Calculated properties

compound, symmetry, case, method, result
L12 NbRh₃, -, biaxially strained by -2% in the (111) plane, HISS, DOS within ~0.2 eV of E_F 0.309 states/eV per atom; mean magnitude of the group velocity on the Fermi surface 7.621 10⁵ m/s; total energy per atom referenced to zero strain 25.38 meV atom⁻¹; mean in-plane stress σ_∥ (positive = tensile) -15.14 GPa
TaHfS3Se, P3m1, -, vdW-DF-cx, DOS within ~0.2 eV of E_F 0.400 states/eV per atom
TiCr₂SiC₄, #156, -, HSE06, DOS within ~0.2 eV of E_F 0.140 states/eV per atom
ZrIrZnIn, F-43m, -, PBEsol, DOS within ~0.2 eV of E_F 0.217 states/eV per atom; mean magnitude of the group velocity on the Fermi surface 2.716 10⁵ m/s; VRH shear modulus G 29.91 GPa; Young's modulus E in the Hill approximation 84.44 GPa; second-order elastic constant C11 165.7 GPa; second-order elastic constant C12 155.5 GPa